Computed values

The ligand transfer F* + SiCl2(CH3)2 → Cl* + SiFCl(CH3)2, which hands Cl to a top Hf atom (originally bonded to 5 F and 1 O) on a-HfO2 with an areal fluorine density of 6.7×10¹⁴ cm⁻² (1.19 nm² supercell) was studied in r2SCAN+rVV10 (remark: one patch of a glass that a learned potential made; the surface is metastable, as it has a lower form), where its ΔE_ZPE for the barrier measured from the adsorbed state equals 0.01 eV, its zero-point correction to the apparent activation barrier, measured from the separated reactants equals 0.03 eV, its ZPE correction to the adsorption energy before reaction equals 0.02 eV and its ZPE(separated products) − ZPE(separated reactants) equals 0.00 eV.
Within optB88-vdW on rev-vdW-DF2 geometries, an ordered monolayer of the phosphonic acid C12H27O3P (R-PO(OH)2 → RPO3H* + H*, R = dodecyl, H* on a surface anion) on bare m-WO3(001) surface (areal density 3.69 nm⁻², 2-molecule supercell) (remark: this kind of calculation missed its lab check; such changes were mostly too negative; protons moved, so the layer isn't quite the equation's product) is found to have a work function shift ΔΦ on coating (vacuum-level step, excluding band bending) of -2.04 eV.
gaseous InH(OH)2⁺ (doublet, rearranged, cation of: hydridodihydroxoindium) was studied in ωB97X-D3(BJ), where its stockholder (Hirshfeld) charge on In equals 0.87 e and its Hirshfeld ρs(In) equals 0.71.
Within RPBE ΔSCF on r2SCAN+rVV10 geometries, a Si atom (in SiH3; bonded to 3 H, and to Co of the surface) of reacted SiH4 (split into SiH3 (on Co) and H (on Co and Si)) on bare CoSi2(111), ending in a Si-Co-Si trilayer (coverage 0.91 per nm²) (remark: not checked against measurements; other products may be lower) is found to have a Si 2p3/2 BE shift from Si with 4 bonded H neighbors in SiH4 vapor (WF of the adsorbate-free surface added) of -2.82 eV.